When LiScPb2O6 in R3 (+1.6% uniaxial strain along [11-20], other dimensions held) is calculated with r2SCAN+rVV10, the computed smallest valence-to-conduction band gap at the same k-point is 1.546 eV.
When In7P4As2Sb in R3m, no. 160 is calculated with r2SCAN meta-GGA, the computed bandgap energy is 0.00 eV.